DFT results

* amorphous InGaZnO4 (cooled at 3 K/ps), O atom (bonded to 1 In, 1 Ga and 2 Zn; to 1 In, 1 Ga and 1 Zn without the defect; 3.96 Å from the defect) at interstitial H (charge -1; as H on metal; nearest metals Zn at 1.7 Å, Zn at 1.9 Å, In at 2.2 Å, Ga at 2.7 Å and Ga at 3.1 Å): r²SCAN (remark: not checked against measurements; a learned potential made the glass; usually not the lowest form at this charge; includes a lasting rearrangement of the glass; without the cell's charged background, about 0.2 eV higher per unit of positive charge; with the core hole its sign may differ) initial-state ΔBE(O 1s) vs. the O mean in the defect-free film -0.01 eV, O 1s binding energy shift without final-state effects, relative to the same atom in the absence of the defect 0.28 eV